Computed values

r²SCAN+rVV10 run on RbBaDyBr6 (P-31c) finished: E_f = -2.21 eV per atom
r²SCAN+U run on FePd2F8 (C2/m, #12) finished: E_f = -1.81 eV per atom
r²SCAN+rVV10 run on RbYGeS3 (P21/m, #11) finished: E_f = -1.54 eV per atom
r²SCAN+rVV10 run on SrTeSe2 (Pm) finished: E_f = -1.12 eV per atom
r2SCAN run on NiSbF (Pmn21, #31) finished: E_f = -0.80 eV per atom
r2SCAN run on Hf3Ti2Al3 (P63/mcm, #193) finished: E_f = -0.39 eV per atom
r²SCAN+rVV10 run on Ba2GaBiP (P21/m) finished: E_f = -0.98 eV per atom
r2SCAN run on V3MoB4 (Pmm2) finished: E_f = -0.83 eV per atom
r2SCAN run on Hf2TiC2 (C2/m) finished: E_f = -0.87 eV per atom
r2SCAN run on Nb4Ru4Ir5 (I4/m) finished: E_f = -0.42 eV per atom
r²SCAN+rVV10 run on Na3Cr2PaTe6 (C2/m) finished: E_f = -0.86 eV per atom
r2SCAN run on SrIrO3 (R-3c) finished: E_f = -1.79 eV per atom